Simulation summary

- low-density amorphous InGaZnO4 (5.53 g/cm³), O atom (bonded to 2 In and 1 Ga at 1.83 to 2.13 Å) (the lower in coupling of 2 such), defect-free, quenched sample 6: HSE06 on r2SCAN geometries (remark: such values missed their lab check; a learned potential made the glass; the sign means little, as η is near 1) C_Q(¹⁷O) 4.74 MHz